## CdRh2Al [Fm-3m]
r2SCAN results
formation energy per atom: -0.59 eV per atom

## Fe2RuAl3 [P4/mmm]
PBEsol results
DOS within ~0.4 eV of E_F: 0.992 states/eV per atom
spin polarisation in the vicinity of the Fermi level: -44.64 %
highest zone-center phonon frequency of the computed cell: 379.5 1/cm
highest spin moment of any atom: 0.809 Bohr magnetons